First-principles data

Mo2TiS5Se [Cm], on the lattice of Hf2TiS5Se by rVV10 (remark: without LO-TO splitting) -> maximum zone-center phonon frequency (no LO-TO splitting) 396 1/cm
PbV<sub>2</sub>O<sub>6</sub> [P-31m, No. 162] by GGA-PBEsol (remark: without LO-TO splitting) -> maximum zone-center phonon frequency (no LO-TO splitting) 725 1/cm
MgMn<sub>2</sub>Se<sub>2</sub>Te [Imm2, No. 44], with the lattice vectors of MgZn<sub>2</sub>Se<sub>2</sub>Te by r²SCAN (remark: without LO-TO splitting) -> maximum zone-center phonon frequency (no LO-TO splitting) 312 1/cm
Au<sub>5</sub>Cu<sub>4</sub> [I4/mmm, No. 139] by r²SCAN (remark: without LO-TO splitting) -> maximum zone-center phonon frequency (no LO-TO splitting) 176 1/cm
CuZn<sub>2</sub>Al [Pmmn, No. 59] by PET-OMAD-S (machine-learned potential) (remark: doubtful: it relaxed to a cell whose proportions differ from the given one's by over 8%; without LO-TO splitting) -> maximum zone-center phonon frequency (no LO-TO splitting) 276 1/cm
Hf<sub>6</sub>MoWCo<sub>4</sub> [I4/mmm, No. 139] by GGA-PBEsol (remark: without LO-TO splitting) -> maximum zone-center phonon frequency (no LO-TO splitting) 204 1/cm
Ca<sub>4</sub>TaNbN<sub>6</sub> [C2, No. 5] by SevenNet-l3i5 (machine-learned potential) (remark: without LO-TO splitting) -> maximum zone-center phonon frequency (no LO-TO splitting) 615 1/cm
MoNAs [C2/m, No. 12] by PET-MAD-S 1.6 (machine-learned potential) (remark: without LO-TO splitting) -> maximum zone-center phonon frequency (no LO-TO splitting) 641 1/cm
WRu3Si4 [R3], +2.25% shear strain between [11-20] and [1-100] by PET-MAD-S 1.6 (machine-learned potential) (remark: without LO-TO splitting) -> maximum zone-center phonon frequency (no LO-TO splitting) 420 1/cm
Sr<sub>4</sub>Sc<sub>4</sub>In<sub>3</sub>Ga [I4mm, No. 107] by HSE (remark: without LO-TO splitting) -> maximum zone-center phonon frequency (no LO-TO splitting) 234 1/cm
LaLuCu2O4 [P-3m1] by r²SCAN (remark: without LO-TO splitting) -> maximum zone-center phonon frequency (no LO-TO splitting) 728 1/cm
ordered Ba<sub>0.5</sub>Sr<sub>0.5</sub>O<sub>2</sub> [Cmmm, No. 65], +1% (100) biaxial strain, out-of-plane dimension fixed by r2SCAN+D4 (remark: without LO-TO splitting) -> maximum zone-center phonon frequency (no LO-TO splitting) 921 1/cm